DFT results

GaNaSiGeO₆ [C2] by revPBE+D3(BJ) (remark: doubtful) → orientationally averaged effective hole mass (harmonic average) 3.777 m_e
GaAlZn₃O₆ [Pm] by LDA → orientationally averaged effective hole mass (harmonic average) 1.142 m_e, energy of mixing ΔE_mix (reference states: Zn₃Ga₂O₆ and Zn₃Al₂O₆, both in space group R3m) 0.905 meV/atom
Sn₂P₂IBr [Cm] by GLLB-SC (remark: doubtful) → orientationally averaged effective hole mass (harmonic average) 0.612 m_e
Y₃LiS₃Se₂ [P6̄2m] by LDA (remark: doubtful) → orientationally averaged effective hole mass (harmonic average) 0.843 m_e
SnGeSi₄O₁₂ [C222] by WC (remark: doubtful) → orientationally averaged effective hole mass (harmonic average) 2.237 m_e
BiSbSeTe2 [C2/m] by r2SCAN+D3(BJ) → orientationally averaged effective hole mass (harmonic average) 0.143 m_e
PdSeO3 [P21/m], sheet, 2 layers by optB88-vdW → orientationally averaged effective hole mass (harmonic average) 1.785 m_e
Al₃In₂As₄Sb [Cm] by GGA-PBEsol → orientationally averaged effective hole mass (harmonic average) 0.128 m_e
GaInScN₃ [P3m1] by GGA-PBEsol → orientationally averaged effective hole mass (harmonic average) 0.649 m_e, Hill-averaged shear modulus GH 104.7 GPa, Young's modulus (Voigt–Reuss–Hill average) 268.1 GPa, elastic stiffness c11 374.3 GPa, elastic stiffness c12 140.4 GPa
ScIn5Y2N8 [Pm] by r²SCAN (remark: doubtful) → orientationally averaged effective hole mass (harmonic average) 0.607 m_e
ZrTiO₄ [P4/nbm] by GGA-PBE (remark: doubtful) → orientationally averaged effective hole mass (harmonic average) 2.815 m_e
MgSc3In3HfO12 [C2] by GGA-PBE → orientationally averaged effective hole mass (harmonic average) 3.485 m_e, energy of mixing ΔE_mix (reference states: MgSc₆HfO₁₂ and MgIn₆HfO₁₂, both in space group C2) 4.650 meV/atom
Ga₂TeS [R3m], nanosheet, 1 layer by rev-vdW-DF2 → orientationally averaged effective hole mass (harmonic average) 0.175 m_e
AgY₂KO₄ [C2/m] by GGA-PBEsol → orientationally averaged effective hole mass (harmonic average) 1.798 m_e, Hill-averaged shear modulus GH 29.78 GPa, Young's modulus (Voigt–Reuss–Hill average) 81.13 GPa
TiHfCl₈ [P2] by r2SCAN+rVV10 (remark: doubtful) → orientationally averaged effective hole mass (harmonic average) 1.842 m_e
Ba₂SiGeO₆ [P2₁] by r²SCAN → orientationally averaged effective hole mass (harmonic average) 5.435 m_e
TiNaRbO₃ [C2/c] by LDA+U (remark: doubtful) → orientationally averaged effective hole mass (harmonic average) 2.391 m_e
Al7P3Sb2As2 [P1] by vdW-DF-cx → orientationally averaged effective hole mass (harmonic average) 0.320 m_e
BiSbO₂Br₂ [Imma] by LDA → orientationally averaged effective hole mass (harmonic average) 1.159 m_e
LuYO3 [C2/m] by r²SCAN → orientationally averaged effective hole mass (harmonic average) 0.965 m_e
LiCs₂SbI₄Br₂ [Pm] by GGA-PBE (remark: doubtful) → orientationally averaged effective hole mass (harmonic average) 0.327 m_e
ZrHfO₂STe [P2₁] by GGA-PBE → orientationally averaged effective hole mass (harmonic average) 0.581 m_e
BaSr3Zr2Sn2O12 [I4mm] by GGA-PBEsol (remark: doubtful) → orientationally averaged effective hole mass (harmonic average) 1.375 m_e
AlGaAsSb [P3m1] by GGA-PBEsol (remark: doubtful: the gap is so narrow that the bands may be inverted) → orientationally averaged effective hole mass (harmonic average) 0.128 m_e
Li4AgCl5 [I4/mmm] by GGA-PBE → orientationally averaged effective hole mass (harmonic average) 0.601 m_e, Hill-averaged shear modulus GH 13.81 GPa, Young's modulus (Voigt–Reuss–Hill average) 36.28 GPa, elastic stiffness c11 57.02 GPa, elastic stiffness c12 21.96 GPa
gamma-trigermanium tetranitride [Fd3̄m] by vdW-DF-C09 (remark: doubtful) → orientationally averaged effective hole mass (harmonic average) 0.764 m_e
PbV₂O₆ (lead(II) metavanadate) [C2/m], nanosheet, 1 layer by rev-vdW-DF2 → orientationally averaged effective hole mass (harmonic average) 3.290 m_e
SnCdI₃Br [Cm], nanosheet, 2 layers by LDA → orientationally averaged effective hole mass (harmonic average) 0.742 m_e
Ga₅InSe₆ [Cm] by PBE+D3(BJ) → orientationally averaged effective hole mass (harmonic average) 0.189 m_e
Al₂InScO₆ [R3] by r²SCAN → orientationally averaged effective hole mass (harmonic average) 1.991 m_e
SnPbCs₂I₆ [P4/mmm] by r²SCAN → orientationally averaged effective hole mass (harmonic average) 0.065 m_e
PtHf₄S₈Se₂ [Cm] by GGA-PBE (remark: doubtful) → orientationally averaged effective hole mass (harmonic average) 0.388 m_e